{"compound": "SrZrPt2", "space_group": "P4/mmm", "method": "PET-OMat-S (machine-learned potential)", "volume [Å3/atom]": 22}
{"compound": "CaZn2TeO6", "space_group": "R3", "method": "DFT (PBEsol)", "hole effective mass (harmonic mean over directions) [m₀]": 3.362, "isotropic shear modulus μ (Hill approximation) [GPa]": 51.98, "Young's modulus (Voigt–Reuss–Hill average) [GPa]": 138.1, "single-crystal elastic constant C11 [GPa]": 231.3, "single-crystal elastic constant C12 [GPa]": 120.1}
{"compound": "BAl3Sb4", "space_group": "R3m", "method": "r2SCAN meta-GGA", "volume [Å3/atom]": 27}
{"compound": "Mo6CuAg", "space_group": "Pm-3", "method": "PET-OMat-S (machine-learned potential)", "aggregate compressional wave velocity VP [km s⁻¹]": 4.976, "polycrystalline transverse sound velocity [km s⁻¹]": 1.945, "Debye temperature derived from elastic moduli [K]": 263.4}